{"formula": "tetragonal TiCo2Ni", "sg": "P4/mmm", "xc": "r2SCAN meta-GGA", "remark": "doubtful", "DOS near EF (about ±0.2 eV) [states/eV per atom]": 0.512, "average Fermi velocity [10⁵ m/s]": 3.134, "degree of spin polarisation around EF [%]": -87.22, "maximum local spin moment [μB]": 1.340}
{"formula": "BaN2", "sg": "C2/c", "case": "on the lattice of RaN2", "xc": "DFT (PBEsol)", "DOS near EF (about ±0.2 eV) [states/eV per atom]": 0.495}
{"formula": "monoclinic MgAg2Al2", "sg": "C2/m", "xc": "DFT (PBEsol)", "DOS near EF (about ±0.2 eV) [states/eV per atom]": 0.265, "VRH shear modulus G [GPa]": 24.81, "polycrystalline Young's modulus (Hill) [GPa]": 67.67, "νH": 0.364, "aggregate compressional wave velocity VP [km s⁻¹]": 4.522, "aggregate shear-wave velocity VS [km s⁻¹]": 2.093}
{"formula": "YCu4Zn2", "sg": "I4/mmm", "xc": "MS0", "DOS near EF (about ±0.2 eV) [states/eV per atom]": 0.451}
{"formula": "HfW2N", "sg": "P4/nmm", "xc": "DFT (PBEsol)", "DOS near EF (about ±0.2 eV) [states/eV per atom]": 0.494}
{"formula": "trigonal TiMoS2Te2", "sg": "P3m1", "case": "+4.5% shear strain between [11-20] and [0001]", "xc": "DFT-LDA", "DOS near EF (about ±0.2 eV) [states/eV per atom]": 0.394}
{"formula": "hexagonal ZrAuAl", "sg": "P63mc", "xc": "DFT-LDA", "DOS near EF (about ±0.2 eV) [states/eV per atom]": 0.303}
{"formula": "monoclinic In4HgSeTe2", "sg": "P2/m", "xc": "DFT-LDA", "DOS near EF (about ±0.2 eV) [states/eV per atom]": 0.417}
{"formula": "ScHfRuCo", "sg": "F-43m", "xc": "HSE06 hybrid DFT", "DOS near EF (about ±0.2 eV) [states/eV per atom]": 0.206, "average Fermi velocity [10⁵ m/s]": 3.953}
{"formula": "orthorhombic VNbP2", "sg": "Pmc21", "case": "on the lattice of VWP2", "xc": "HSE06 hybrid DFT", "DOS near EF (about ±0.2 eV) [states/eV per atom]": 0.262}
{"formula": "orthorhombic SrCaMg4Si2Sn2", "sg": "Amm2", "case": "on the lattice of SrCaMg4Ga2Sn2", "xc": "BEEF-vdW", "DOS near EF (about ±0.2 eV) [states/eV per atom]": 0.401}
{"formula": "tetragonal BaNa2La", "sg": "P4/mmm", "case": "on the lattice of BaCa2La", "xc": "r2SCAN meta-GGA", "DOS near EF (about ±0.2 eV) [states/eV per atom]": 1.784, "average Fermi velocity [10⁵ m/s]": 2.221, "direction-averaged Drude plasma frequency [eV]": 2.842, "basal-plane Drude plasma energy ħω_p [eV]": 3.148, "Drude plasma frequency for light polarized along c [eV]": 2.100, "product of resistivity and electron mean free path, averaged over directions [10⁻¹⁶ Ω m²]": 17.42}